Calculated properties

triclinic Al1 In3 O10 P2 [P1] / r²SCAN (remark: doubtful: the cell and its end members may not have kept one structure) / In2PO5–Al2PO5 mixing energy (P-1 endmembers as reference): 25.17 meV per atom